K2LaBiTe4 in P2/m by HSE06 → calculated energy band gap 2.09 eV
RhGaS in Pmn2_1, under uniaxial strain of -2% in the [010] direction by GGA-PBEsol → calculated energy band gap 0.26 eV
HgBiOTe in Cmme, under an applied pressure of 1.5 GPa by r2SCAN+D4 → calculated energy band gap 0.00 eV
InB4N5 in Imm2, under an applied pressure of 4.5 GPa by HSE06 → calculated energy band gap 3.11 eV